Calculated properties

Ir₂PtPdSi₄ in Pm, (001)-plane biaxial strain: -1.2% by DFT-PBEsol → maximum first-shell Pt–neighbour separation r_max 2.983 Å, εzz (z normal to the (001) plane) 1.095 %
Ru₁₁Pt in Pmm2, -0.75% uniaxial deformation along [100] by DFT-r2SCAN → maximum first-shell Pt–neighbour separation r_max 2.714 Å, average lateral strain 0.186 %